Computed values

With transition-state theory on r²SCAN+rVV10 (no better than guessing on published processes), we obtain for the initial uptake of HfCl4 after the inhibitor 1-hexene (100 Pa; a layer with a one-molecule gap in each cell wherever it stays) on W(110) (bare) against a-Si3N4 terminated by NH2 at 4.3 per nm² and NH at 4.3 per nm² (precursor supplied at 10 Pa) (remark: this method missed its lab check on sticking probabilities; first steps on ideal surfaces, not a film's selectivity; one patch of a glass that a learned potential made; the slab has a lower form; this approach missed its lab check on selectivity; uptake on Si3N4 may be too high; uptake on W(110) is rough) a log10 of the uptake rate on W(110) over that on Si3N4 (150 °C) of -1.0.